Computed values

formula  symmetry  case  theory  remark  work function [eV]
Hf₅MnSb₂  I4/mcm, tetragonal  (1 0 1) face, 7.3 Å thin film  GGA-PBEsol  -  3.71
Ba₄SbBiO  I4mm, tetragonal  (1 0 0) face, 13.0 Å thin film  r2SCAN+D4  doubtful  2.57
LaCu₂  I4₁/amd, tetragonal  (1 1 0) face, 12.7 Å thin film  r2SCAN+SOC  -  3.11
VPt₃S₄Se₄  -  iron-for-platinum substitution (Fe_Pt) (next to 3 S and 3 Se) in a sheet, substitution level 1/9  GGA-PBEsol  doubtful: the cell isn't fully relaxed  5.24
Ti₃Pd₃Ge₂Si  P6̄2m, hexagonal  (101̄0) face, 17.0 Å thin film  GGA-PBEsol  -  3.79
CaAg3Ga3  P21/m  (010) surface, 8.7 Å film  r2SCAN+D4  -  3.86
MgAgCu₂  I4/mmm, tetragonal  (1 0 0) face, 9.6 Å thin film  r2SCAN+SOC  doubtful: the k-mesh, or the interpolation on it, may be too coarse  3.92
RhNi2Zn3  P4/mmm  (101) surface, 11.0 Å film  GGA-PBEsol  -  4.49
V4Rh  C2/m  (010) surface, 8.3 Å film  optB88-vdW  -  4.72
TiSe₂  -  arsenic-for-selenium substitution (As_Se) in a sheet, substitution level 1/24  BEEF-vdW  -  5.82
Au₈Sb  I4/mmm, tetragonal  (1 1 0) face, 12.6 Å thin film  rVV10  -  5.21
ZrAgAl  P6̄2m, hexagonal  (101̄0) face, 11.7 Å thin film  r2SCAN+SOC  -  3.70
Bi₃InSb₂Te₉  -  tin-for-antimony substitution (Sn_Sb) (site 2 of 2) in a sheet, substitution level 1/4  GGA-PBEsol  doubtful  5.06
Ta₂NbWC₃  R3m, rhombohedral  (112̄0) face, 7.7 Å thin film  r2SCAN+SOC  -  3.99
MgPd5Ag4  P4/mmm  (110) surface, 8.9 Å film  GGA-PBEsol  -  4.74
Nb₄Ru₅Zn  P4/mmm, tetragonal  (1 1 0) face, 6.7 Å thin film  r2SCAN meta-GGA  -  4.58
Mg₂InN  R3̄m, rhombohedral  (112̄0) face, 9.6 Å thin film  TM  -  3.82
CaScSe2  P4/mmm  (110) surface, 8.4 Å film  GGA-PBEsol  doubtful  2.72
YbZnSn  P6₃mc, hexagonal  (101̄0) face, 8.0 Å thin film  GGA-PBEsol  -  4.44
PtAg₃  C2/m, monoclinic  (0 1 0) face, 4.2 Å thin film  r2SCAN meta-GGA  -  4.34
Si₂Se  Cmcm, orthorhombic  ultrathin sheet, 3L  DFT-LDA  -  4.83
Sc₂SbTe  R3̄m, rhombohedral  (112̄0) face, 8.2 Å thin film  TASK  -  3.17
Au₃Ag₅  I4̄m2, tetragonal  (1 0 0) face, 10.2 Å thin film  r2SCAN meta-GGA  -  4.48
Sr₂Pt₂InSn₃  Cm, monoclinic  (0 1 0) face, 11.1 Å thin film  MGGAC  -  3.90
VRuRhZn  F4̄3m, cubic  (1 1 0) face, 4.2 Å thin film  HISS+SOC  -  4.82
BaAu₂GaGe  P4/nmm, tetragonal  (1 0 0) face, 9.2 Å thin film  vdW-DF3-opt2  -  3.86
In₂Sn₇  P3̄1m, trigonal  (101̄0) face, 19.7 Å thin film  HSEsol  -  4.05
Sc5As4Se  I4/m  (110) surface, 6.0 Å film  HSE06 hybrid DFT  -  3.67
RhMnSe₄  P2/m, monoclinic  ultrathin sheet, 1 layer thick  rev-vdW-DF2  -  5.48
HfRhCuAl  F-43m  (110) surface, 6.6 Å film  r2SCAN meta-GGA  -  4.07
Pd₃Te₂  Cmcm, orthorhombic  (1 1 0) face, 7.4 Å thin film  HSE06 hybrid DFT  -  4.81
Ru₂CoNi₂Al₅  P4mm, tetragonal  (1 1 0) face, 8.3 Å thin film  GGA-PBEsol  -  4.90